Computed values

Crystal; Space group; Case; Theory; Result; experimental value
Zr3Hf; Pm-3m; -; DFT (r2SCAN); K0 93 GPa; -
cubic sodium sulfide; -; -; HSE06@PBE; calculated energy band gap 3.5 eV; -
B1 strontium selenide; -; at 4 GPa; PBEsol on HSE06 bands+SOC; "isotropic average of the electron mobility at room temperature 71.86 cm2/V·s; p-type carrier mobility at room temperature (orientational average) 40.69 cm2/V·s"; -
MoSi2-type Ti2Pd; -; (001) in-plane biaxial strain of -1.5%; DFT-PBEsol; "cell length a 3.041 Å; c-axis lattice parameter 10.01 Å; crystallographic density Dx 7.255 g/cm3; average nearest-neighbour interatomic distance 2.706 Å; minimum first-shell distance around Pd 2.706 Å; longest Pd bond length in the first coordination shell 2.706 Å"; unstrained Ti2Pd (C11b, I4/mmm): a = 3.09, c = 10.04 Å